Calculated properties

We ran RPBE on Ti substituting for Si at the (011) twin boundary in MnP-type NiSi (one solute atom per 0.66 nm²) (remark: not checked against measurements) and found that its energy change on moving the solute from a substitutional site in bulk NiSi to the most stable segregation site is 0.05 eV.
We ran ωB97M-V//ωB97X-D3(BJ) on gaseous RhH(PF3)4 (name: hydridotetrakis(trifluorophosphine)rhodium) and found that its energy change of the cation on relaxation from the neutral geometry is -1.27 eV.
When the aqueous cleavage of the Si-O bond of Si(OSiH3)2F-OSiH3 (a cluster model of SiO2) by acid hydrolysis with H3O⁺ (3 further explicit waters, etchant at 1 mol/L, associative path) is calculated with r²SCAN-D4/SMD//B3LYP-D4 (remark: this method missed its lab check; probably too high, as the hydronium must stay beside the bond), the Gibbs free energy of activation ΔG‡ at 25 °C for the greatest climb from the reactants or any previously reached minimum is 101.5 kJ mol⁻¹ and the decadic logarithm of the Eyring–Polanyi rate per bond in s⁻¹ at 25 °C with etchant at 1 mol dm⁻³ is -5.0.
When gaseous SnHMe2 (name: hydridodimethyltin) is calculated with r²SCAN-D4//ωB97X-D3(BJ) (remark: not checked against measurements), the vertical ionisation energy (VIE) is 7.58 eV, the adiabatic IE is 6.77 eV, the vertical electron affinity EA_v is 0.87 eV, the adiabatic electron affinity is 1.57 eV and the negative-ion vertical detachment energy is 1.92 eV.
We ran transition-state theory on rev-vdW-DF2//r²SCAN+rVV10 on the reaction [C5H13O2Si]* + Hf(NEtMe)4 → NEtMe* + [C5H13O2Si]Hf(NEtMe)3* (Hf(NEtMe)4 = tetrakis(ethylmethylamido)hafnium) at a full inhibitor layer of trimethoxy(propyl)silane (bound by Si(nPr)(OMe)3 + H* → SiC5H13O2* + CH4O; 2.5 per nm²) on OH-terminated amorphous HfO₂ (6.7 OH nm⁻²) (1.19 nm² cell, gas at 10 Pa) (remark: not checked against measurements; from a constrained structure, not a true saddle; one patch of a glass that a learned potential made; with estimated vibrations) and found that its Arrhenius activation energy at 250 °C, relative to the adsorbed state is 2.78 eV, its log10 of the surface reaction rate constant relative to the adsorbed state, k in s⁻¹, T = 250 °C is -17.4 and its lg of the reactive collision probability at the surface at 250 °C is -32.4.
We ran scalar-relativistic r²SCAN on a pair of neutral Al and Cu atoms in vacuum (lowest electronic state found) and found that its E_HOMO at R = 0.2 Å is -4.65 eV, its E_HOMO at R = 0.25 Å is -3.52 eV, its E_HOMO at R = 0.3 Å is -3.36 eV, its E_HOMO at R = 0.35 Å is -3.43 eV, its E_HOMO at R = 0.4 Å is -4.07 eV and its E_HOMO at R = 0.45 Å is -5.50 eV.
When shear displacement of 1/6[112̄] across the (111) slip plane in Ru (Fm3̄m, cubic) (under 3% compressive strain along the plane's normal, counting the work against that constant stress) is calculated with PBEsol on r²SCAN geometries (remark: not checked against measurements), the unstable SFE with out-of-plane relaxation only is 671 mJ/m² and the GSFE at full slip (normal relaxation only) is -797 mJ/m².
We ran ωB97X-D3(BJ) on gaseous Nb(NtBu)Cl (name: (tert-butylimido)chloroniobium) and found that its d(Nb–N) is 1.732 angstrom, its d(Nb–Cl) is 2.329 angstrom and its bond angle ∠(Cl–Nb–N) is 118 °.